Pd3Cu4 (Fmmm) was studied in DFT (r2SCAN), where its electronic density of states near the Fermi level (within about 0.4 eV) equals 0.518 states/eV per atom.

I substituting for Te in Cu2HgSnTe4 (I-42m) (1 in 16) was studied in hybrid DFT (HSE06), where its substitution energy E_sub equals 0.5 eV.

Within HSE12, a freestanding sheet of arsenic trioxide (P21) (number of layers: 2) is found to have an ionization potential (IP) of 6.9 eV.

Within r²SCAN+SOC, Hf at the Zr position (Hf_Zr) in YZr2Zn9 (C2/m) (site fraction 1/6) is found to have an electronic density of states near the Fermi level (within about 0.4 eV) of 0.618 states/eV per atom.

Within r²SCAN+SOC, neutral Pd on the Rh site (Pd_Rh) (site 2 of 2) in Rh4PdAl5 (P4/mmm) (supercell size: 40 atoms, reference: pure elements) (remark: doubtful: it includes the strain energy of another functional's geometry) is found to have a formation energy of 0.7 eV.

Within r²SCAN+SOC, a neutral vacancy on the C sublattice (V_C) (site 1 of 2) in TiTaC (R3m) (24-atom host supercell) is found to have an electronic density of states near the Fermi level (within about 0.4 eV) of 0.602 states/eV per atom.

Neutral interstitial C (C_i) in Zr4Ag (I4/mmm) (25-atom host supercell) was studied in hybrid DFT (HSE06), where its electronic density of states near the Fermi level (within about 0.4 eV) equals 0.754 states/eV per atom.

Within hybrid DFT (HSE06), substitutional Te (Te_Ge) (site 2 of 2) in 4H-germanium (P63/mmc) (site fraction 1/72) (remark: doubtful: it includes the strain energy of another functional's geometry) is found to have a substitution energy E_sub of 1.7 eV.

Within DFT (r2SCAN), a neutral Ir vacancy in Ir2AuZn4 (Cmmm) (28-atom cell, from the pure elements) is found to have a formation energy of 1.2 eV.

Within DFT (PBEsol), Au at the Mg position (Au_Mg) (site 2 of 3) in Mg3MoO6 (R3) (8.33% Au doping) is found to have a M_tot per cell of 1 μ_B and a maximum local spin moment of 0.402 μ_B.

Within LAK, HfZr5GaBi2 (Amm2) (remark: doubtful: it includes the strain energy of another functional's geometry) is found to have an E_mix (ref. Hf6GaBi2 and Zr6GaBi2, both P-62m) of -18.25 meV/atom.

Within hybrid DFT (HSE06), Ga2AlP3 (Cc) is found to have a V/N of 20 A^3/atom.

BaSrPdGa (R3m) was studied in DFT (r2SCAN), where its electronic density of states near the Fermi level (within about 0.2 eV) equals 1.011 states/eV per atom and its mean Fermi velocity ⟨vF⟩ equals 3.153 10⁵ m/s.

Within r²SCAN+SOC, a neutral vacancy on the Rh sublattice (V_Rh) in Rh2AgZn3 (P4/mmm) (supercell size: 24 atoms, reference: pure elements) is found to have a formation energy of 1.1 eV.

Within DFT (r2SCAN), Ge at the P position (Ge_P) (site 3 of 4) in In5AlP4As2 (Pm) (site fraction 1/16) is found to have an a-axis lattice constant of 5.940 Å, a cell length b of 4.166 Å, a c-axis lattice parameter of 12.49 Å, an avg. dopant–NN distance (4 neighbors) of 2.578 Å and a per-atom volume change ΔV/V0 of 0.475 %.

A neutral vacancy on the Al sublattice (V_Al) (site 4 of 4) in Ga3Al4P6As (R3m) (42-atom host supercell) was studied in DFT (PBEsol), where its M_tot per cell equals 1 μ_B and its maximum local spin moment equals 0.293 μ_B.